At the HSE06 level, rhombohedral LaHBrF (R-3m, rhombohedral) shows a calculated band gap of 5.42 eV.